the surface reaction HBr(ads) → Br(ads) + H(ads) on Si-terminated t-MoSi2(112), t = tetragonal was studied in rev-vdW-DF2, where its d(Br–H) at the transition state for the bond being cleaved equals 1.62 Å, its abs(ν_imag) at the TS, rigid slab equals 132 cm⁻¹, its total net Bader charge of the adsorbed species in the TS geometry equals -0.26 e and its E_ZPE(TS) − E_ZPE(IS) equals -0.06 eV. Within rev-vdW-DF2, the reaction HBr* → Br* + H* on Mo(111) (remark: the saddle is mainly another motion than the bond's breaking) is found to have a d(Br–H) at the transition state for the bond being cleaved of 1.45 Å, an abs(ν_imag) at the TS, rigid slab of 119 cm⁻¹, a total net Bader charge of the adsorbed species in the TS geometry of 0.00 e and an E_ZPE(TS) − E_ZPE(IS) of -0.01 eV. the reaction HBr* → Br* + H* on Si-terminated NbSi2(10-12) was studied in rev-vdW-DF2 (remark: the saddle is mainly another motion than the bond's breaking), where its d(Br–H) at the transition state for the bond being cleaved equals 1.50 Å, its abs(ν_imag) at the TS, rigid slab equals 8 cm⁻¹, its total net Bader charge of the adsorbed species in the TS geometry equals -0.12 e and its E_ZPE(TS) − E_ZPE(IS) equals -0.03 eV. the reaction HBr* → Br* + H* on N-terminated ε-TaN(10-11) was studied in rev-vdW-DF2 (remark: the saddle is mainly another motion than the bond's breaking), where its d(Br–H) at the transition state for the bond being cleaved equals 1.48 Å, its abs(ν_imag) at the TS, rigid slab equals 119 cm⁻¹, its total net Bader charge of the adsorbed species in the TS geometry equals -0.03 e and its E_ZPE(TS) − E_ZPE(IS) equals -0.02 eV. HBr* → Br* + H* on Si-terminated Mo3Si(110) was studied in rev-vdW-DF2, where its d(Br–H) at the transition state for the bond being cleaved equals 1.58 Å, its abs(ν_imag) at the TS, rigid slab equals 63 cm⁻¹, its total net Bader charge of the adsorbed species in the TS geometry equals -0.15 e and its E_ZPE(TS) − E_ZPE(IS) equals -0.07 eV.